Computed values

Crystal	Space group	System	Functional	Remark	Result
Nb2Ni3Co	R-3m	at 7.5 GPa	PET-MAD-S 1.6 (machine-learned potential)	-	lowest q = 0 optical phonon frequency ν$_{opt}$ (minus sign if imaginary) 35.23 1/cm
LuCuO2	P63/mmc	-0.5% biaxial strain in the (10-10) plane	r2SCAN+D3(BJ)-ATM	-	lowest q = 0 optical phonon frequency ν$_{opt}$ (minus sign if imaginary) 25.98 1/cm; average high-frequency dielectric constant 4.830; directionally averaged long-wavelength refractive index 2.198
Sn5SSe3Te	R3m	on the lattice of Ge5SSe3Te	DFT-PBEsol	-	lowest q = 0 optical phonon frequency ν$_{opt}$ (minus sign if imaginary) 57.54 1/cm
LaSeCl	Pmmn	-	SevenNet-l3i5+D3(BJ) (machine-learned potential)	doubtful: it relaxed to a cell whose proportions differ from the given one's by over 8%	lowest q = 0 optical phonon frequency ν$_{opt}$ (minus sign if imaginary) 53.24 1/cm
CdO	R3m	-	DFT-PBEsol	-	lowest q = 0 optical phonon frequency ν$_{opt}$ (minus sign if imaginary) 43.85 1/cm
InGa$_{2}$AsSb$_{2}$	P3m1	-4.5% biaxial strain in the (10-10) plane, other dimensions held	MACE-MPA-0 (machine-learned potential)	-	lowest q = 0 optical phonon frequency ν$_{opt}$ (minus sign if imaginary) 29.66 1/cm
Ge3Sc2SeTe5	R3m	-	r2SCAN+rVV10	-	lowest q = 0 optical phonon frequency ν$_{opt}$ (minus sign if imaginary) 24.02 1/cm
P$_{2}$O$_{2}$Se	I4/mmm	-	BEEF-vdW	-	lowest q = 0 optical phonon frequency ν$_{opt}$ (minus sign if imaginary) -423.4 1/cm
BaFe$_{2}$C$_{2}$	I4/mmm	+3% biaxial strain in the (001) plane, other dimensions held	MACE-MPA-0 (machine-learned potential)	-	lowest q = 0 optical phonon frequency ν$_{opt}$ (minus sign if imaginary) 48.68 1/cm
Zn₆SSeTe₄	P3m1	-	PET-MAD-S 1.6 (machine-learned potential)	-	lowest q = 0 optical phonon frequency ν$_{opt}$ (minus sign if imaginary) 29.16 1/cm; mean κ$_{lat}$ (T = 300 K) 8.490 W/m·K; lattice contribution to the thermal conductivity normal to the c axis at room temperature 9.142 W/m·K; c-axis κ$_{lat}$ at room temperature 7.184 W/m·K; lattice thermal conductivity (κ$_{xx}$ + κ$_{yy}$ + κ$_{zz}$)/3 at room temperature with one isotope per element 8.754 W/m·K
CaReF6	R-3	+2% biaxial strain in the (11-20) plane, other dimensions held	DFT-PBEsol	-	lowest q = 0 optical phonon frequency ν$_{opt}$ (minus sign if imaginary) 35.42 1/cm
Zr3N2	R-3m	at 3 GPa	DFT-PBEsol	-	lowest q = 0 optical phonon frequency ν$_{opt}$ (minus sign if imaginary) 95.49 1/cm
W$_{2}$MoGeC$_{4}$	P3m1	on the lattice of W2MoSiC4	DFT-r2SCAN	-	lowest q = 0 optical phonon frequency ν$_{opt}$ (minus sign if imaginary) 48.81 1/cm
Cu$_{2}$CdSiS$_{2}$Te$_{2}$	C2	+2% uniaxial strain along [001]	PET-OMat-S (machine-learned potential)	-	lowest q = 0 optical phonon frequency ν$_{opt}$ (minus sign if imaginary) 49.28 1/cm
ScCu2GaO4	P-3m1	-	PET-OMat-S (machine-learned potential)	-	lowest q = 0 optical phonon frequency ν$_{opt}$ (minus sign if imaginary) 45.30 1/cm; mean κ$_{lat}$ (T = 300 K) 12.39 W/m·K; lattice contribution to the thermal conductivity normal to the c axis at room temperature 10.06 W/m·K; c-axis κ$_{lat}$ at room temperature 17.05 W/m·K; lattice thermal conductivity (κ$_{xx}$ + κ$_{yy}$ + κ$_{zz}$)/3 at room temperature with one isotope per element 12.58 W/m·K
ZrHfN2	Pmmn	-	DFT-PBEsol	-	lowest q = 0 optical phonon frequency ν$_{opt}$ (minus sign if imaginary) 119.8 1/cm; electron-phonon coupling constant λ 0.673; average distance an electron travels between collisions at room temperature 6.032 nm
InAlS3	Cmc21	-	rVV10	-	lowest q = 0 optical phonon frequency ν$_{opt}$ (minus sign if imaginary) 41.88 1/cm
CaAl$_{2}$C$_{2}$	P$\bar{3}$m1	-	DFT (LDA)	-	lowest q = 0 optical phonon frequency ν$_{opt}$ (minus sign if imaginary) 206.6 1/cm
ScCdNi$_{4}$	F$\bar{4}$3m	+2% uniaxial strain along [001], other dimensions held	MACE-MPA-0 (machine-learned potential)	-	lowest q = 0 optical phonon frequency ν$_{opt}$ (minus sign if imaginary) 110.6 1/cm
CaMg$_{2}$Ag$_{2}$	I4/mmm	-	DFT-HSE06	-	lowest q = 0 optical phonon frequency ν$_{opt}$ (minus sign if imaginary) 78.44 1/cm
BeLi$_{2}$SnS$_{4}$	I$\bar{4}$	-	PET-OMat-S (machine-learned potential)	-	lowest q = 0 optical phonon frequency ν$_{opt}$ (minus sign if imaginary) 119.4 1/cm
gamma-InSe	R3m	-3% uniaxial strain along [1-100], other dimensions held	rVV10	-	lowest q = 0 optical phonon frequency ν$_{opt}$ (minus sign if imaginary) 37.81 1/cm
Pt$_{6}$CdAg$_{3}$	Pm	+2.25% biaxial strain in the (010) plane, other dimensions held	PET-OMAD-S (machine-learned potential)	-	lowest q = 0 optical phonon frequency ν$_{opt}$ (minus sign if imaginary) 28.59 1/cm
Ge$_{2}$SSe$_{3}$	Cm	-	HSE06+D3(BJ)	-	lowest q = 0 optical phonon frequency ν$_{opt}$ (minus sign if imaginary) 66.03 1/cm
PtN$_{2}$ (platinum dinitride)	Pa$\bar{3}$	-0.75% uniaxial strain along [001]	DFT-PBEsol	-	lowest q = 0 optical phonon frequency ν$_{opt}$ (minus sign if imaginary) 180.5 1/cm; average high-frequency dielectric constant 17.99; directionally averaged long-wavelength refractive index 4.241
full-Heusler MnFe$_{2}$Si	-	+3.6% shear strain between [110] and [001]	DFT-HSE06	doubtful: the cells may be in different spin or electronic states, so their differences needn't come from the stated change	lowest q = 0 optical phonon frequency ν$_{opt}$ (minus sign if imaginary) 176.7 1/cm
InAsO2	R-3m	-	DFT-HSE06	-	lowest q = 0 optical phonon frequency ν$_{opt}$ (minus sign if imaginary) -162.7 1/cm
Cu3Mn	R-3m	-	DFT-PBEsol	not the ground state	lowest q = 0 optical phonon frequency ν$_{opt}$ (minus sign if imaginary) -35.55 1/cm
Al$_{5}$P$_{4}$Sb	I$\bar{4}$	-4.5% biaxial strain in the (001) plane	DFT-r2SCAN	-	lowest q = 0 optical phonon frequency ν$_{opt}$ (minus sign if imaginary) 121.1 1/cm; mean κ$_{lat}$ (T = 300 K) 30.85 W/m·K; lattice contribution to the thermal conductivity normal to the c axis at room temperature 30.64 W/m·K; c-axis κ$_{lat}$ at room temperature 31.29 W/m·K; lattice thermal conductivity (κ$_{xx}$ + κ$_{yy}$ + κ$_{zz}$)/3 at room temperature with one isotope per element 31.18 W/m·K
Ta$_{2}$Ni$_{3}$Ir	R$\bar{3}$m	on the lattice of Ta2CoNi3	DFT-PBEsol	-	lowest q = 0 optical phonon frequency ν$_{opt}$ (minus sign if imaginary) -54.26 1/cm
Ti$_{5}$Al$_{2}$	C2/m	-	DFT-r2SCAN	-	lowest q = 0 optical phonon frequency ν$_{opt}$ (minus sign if imaginary) 163.2 1/cm
PdNi$_{2}$Al	P4/mmm	-1% uniaxial strain along [001]	EAM (force field)	-	lowest q = 0 optical phonon frequency ν$_{opt}$ (minus sign if imaginary) 123.7 1/cm